RbPdCr2O8 (P-3)
functional: r²SCAN
Rb 4p orbital occupancy per atom: 6.0
centroid of the occupied Rb 4p PDOS (E_VBM = 0): -9.16 eV
Pd 4d orbital occupancy per atom: 8.0
centroid of the occupied Pd 4d PDOS (E_VBM = 0): -3.65 eV
Cr 3d orbital occupancy per atom: 3.9
centroid of the occupied Cr 3d PDOS (E_VBM = 0): -4.69 eV

Ba2BiCu2S5 (C2/m)
functional: r²SCAN
shear modulus: 26.4 GPa
modulus of elasticity in tension: 68.3 GPa
Poisson ratio (ν): 0.29
volumetric mass density: 5.41 g/cm^3
bulk modulus (K): 54.1 GPa
universal elastic anisotropy (AU): 0.45

C12H8INO2 (Fdd2)
functional: r²SCAN+rVV10
me* along c: 2.2 m0
conduction-band effective mass along b: 5.8 m0
electron effective mass me* along the a direction: 20 m0

CoReO4 (Cmmm)
functional: r²SCAN+U
bulk modulus B0: 181 GPa

Tl3SeF (P21/m)
functional: r²SCAN with spin–orbit coupling
spin splitting ΔEVB: 0.00 meV
valence-band spin-splitting coefficient α: 0.00 eV Å
magnitude of the conduction-band spin splitting: 0.00 meV
conduction-band spin-splitting constant α: 0.00 eV Å

RbTl2I3 (I4/mmm)
functional: r²SCAN+rVV10 shifted to the HSE06 gap
zero-frequency electronic refractive index: 2.14
high-frequency dielectric constant: 4.58
index of refraction n for 589 nm light: 2.27
birefringence in the long-wavelength limit: 0.018
birefringence Δn at 589 nm: 0.037
νd: 11

beta-CoSn3
functional: r²SCAN
ΔHf: 0.09 eV per atom

Li7Co3Mn2O12 (C2/m)
functional: r²SCAN+U
magnetic moment per atom: 0.25 μB per atom

AgBiPdS3 (P212121)
functional: r²SCAN
ΔHf: -0.36 eV per atom

C15H16N2O4 (P-1)
functional: r²SCAN+rVV10
N 2p orbital occupancy per atom: 3.8
centroid of the occupied N 2p PDOS (E_VBM = 0): -5.05 eV

MgNi7B3 (I41/amd)
functional: r²SCAN
ΔHf: -0.32 eV per atom

Mg2Rh (Cmcm)
functional: r²SCAN
σ_abs/V for a small spherical nanoparticle in water at λ = 400–700 nm: 21 μm²/μm³
σ_abs/V for a small spherical nanoparticle in water at λ = 700–1350 nm: 4.7 μm²/μm³

AgBiO(AsO4) (C2/c)
functional: r²SCAN
absorptance averaged over the solar spectrum in the opaque limit: 80 %
visible transmittance T_vis at a film thickness of 10 nm: 87 %
energy width ΔE of the hyperbolic window: 0.29 eV
average interband ε₂ between 800 and 2500 nm: 3.7

Rb2(H6TeO6)(SO4) (P21/c)
functional: r²SCAN
EFG tensor eigenvalue Vzz for S: 0.56 ×10²¹ V/m²
EFG asymmetry parameter η at the S site: 0.97
S quadrupolar coupling magnitude: 0.945 MHz
position of the highest-frequency peak in the sulfur NQR spectrum: 0.542 MHz

CaHfIr2Al (I-4m2)
functional: r²SCAN
C11: 158 GPa
C12: 107 GPa
C13: 109 GPa
C33: 226 GPa
C44: 29.6 GPa
C66: 67.4 GPa

NbCoRuIr (Pmmm)
functional: r²SCAN
C11: 397 GPa
C12: 219 GPa
C13: 215 GPa
C22: 331 GPa
C23: 176 GPa
C33: 399 GPa

La(CO3)F (P-62m)
functional: r²SCAN
m*_DOS (electrons): 21 m0
CB effective density of states at 300 K: 2.5e+21 per cm³
energy separation between the two lowest conduction bands: 0.00 eV
mh: 2.6 m0
hole DOS mass mdh: 11 m0
VB effective density of states at 300 K: 9.1e+20 per cm³

CsBiGeI6 (P312)
functional: HSE
calculated smallest direct gap: 3.16 eV
calculated band gap including spin-orbit coupling: 2.15 eV
calculated minimum direct band gap with spin-orbit coupling: 2.20 eV

RaTi(AsO4)2 (C2/m)
functional: r²SCAN
ΔHf: -2.27 eV per atom

YbMnF5 (C2/c)
functional: r²SCAN+U shifted to the HSE06 gap
zero-frequency electronic refractive index: 1.88
high-frequency dielectric constant: 3.52
index of refraction n for 589 nm light: 2.64
birefringence in the long-wavelength limit: 0.921
birefringence Δn at 589 nm: 2.300
optical absorption edge at 1 μm⁻¹ (direct transitions only): 2.32 eV

BaLa2MnN4 (Cmcm)
functional: r²SCAN
C11: 176 GPa
C12: 55.2 GPa
C13: 62.3 GPa
C22: 154 GPa
C23: 69.1 GPa
C33: 207 GPa

CuInSb2Se5 (Cmc21)
functional: r²SCAN+rVV10 shifted to the HSE06 gap
zero-frequency electronic refractive index: 3.76
high-frequency dielectric constant: 14.1
index of refraction n for 589 nm light: 5.04
birefringence in the long-wavelength limit: 0.514
birefringence Δn at 589 nm: 1.474
optical absorption edge at 1 μm⁻¹ (direct transitions only): 1.41 eV

C16H24MgN2O8 (P-1)
functional: r²SCAN+rVV10
V/N: 8.8 Å^3/atom

Ti3MnPt12 (P4/mmm)
functional: r²SCAN
closest Ti–Pt contact distance: 2.69 Å
Pt–Pt nearest-neighbor distance: 2.76 Å
closest Mn–Pt contact distance: 2.77 Å